In2O3 (space group Pbcn), (010) surface, 8.4 Å film / GGA-PBEsol (remark: doubtful: it includes the strain energy of another functional's geometry) / γ_surf: 1.5 J m⁻²
Co1 Cu1 (001) surface (space group P2/m, No. 10), 6.1 Å thick film / MEAM (force field) / γ_surf: 1.4 J m⁻²
Co1 Ni1 Si2 (010) surface (space group Pmc2₁, No. 26), 23.0 Å thick film / rev-vdW-DF2 (remark: doubtful: it includes the strain energy of another functional's geometry) / γ_surf: 3.3 J m⁻²
lanthanum yttrium oxide (11-20) surface (space group P3m1, No. 156), 5.7 Å thick film / WC (remark: doubtful: it includes the strain energy of another functional's geometry) / γ_surf: 1.4 J m⁻²
TiTaAl2 (space group Pmmm), (110) surface, 4.6 Å film / GGA-PBE (remark: doubtful: it includes the strain energy of another functional's geometry) / γ_surf: 1.8 J m⁻²
antifluorite dirhodium phosphide (111) surface, 15.8 Å thick film / GGA-PBEsol / γ_surf: 1.8 J m⁻²
CaHfO2Te (space group I4mm), (100) surface, 5.7 Å film / GGA-PBE / γ_surf: 1.1 J m⁻²
Pd2 Pt1 (001) surface (space group I4/mmm, No. 139), 17.8 Å thick film / GGA-PBE / γ_surf: 1.5 J m⁻²
chalcopyrite CuInSe2 (space group I-42d), (110) surface, 4.1 Å film / GGA-PBE (remark: doubtful: it includes the strain energy of another functional's geometry) / γ_surf: 0.3 J m⁻²
Fe1 S4 Ti2 (001) surface (space group C2/m, No. 12), 10.0 Å thick film / GGA-PBEsol (remark: doubtful: it includes the strain energy of another functional's geometry) / γ_surf: 1.8 J m⁻²
L10 AuCu (space group P4/mmm), (110) surface, 16.0 Å film / GGA-PBE (remark: doubtful: it includes the strain energy of another functional's geometry) / γ_surf: 1.1 J m⁻²
Nb1 Si6 Ta2 (001) surface (space group C222, No. 21), 19.8 Å thick film / PET-OMAD-S (machine-learned potential) / γ_surf: 2.3 J m⁻²
Al1 Co1 Ni1 Ru1 (110) surface (space group F-43m, No. 216), 4.1 Å thick film / PET-OMat-S (machine-learned potential) / γ_surf: 2.0 J m⁻²
RhCo (space group R-3m), (10-10) surface, 6.1 Å film / vdW-DF-C09 (remark: doubtful: it includes the strain energy of another functional's geometry) / γ_surf: 3.0 J m⁻²
Ge1 Si5 Ta3 (001) surface (space group C2, No. 5), 19.9 Å thick film / PET-OMat-S (machine-learned potential) / γ_surf: 2.0 J m⁻²
millerite (nickel monosulfide), (11-20) slab, 4.7 Å thick film / GGA-PBEsol / γ_surf: 0.9 J m⁻²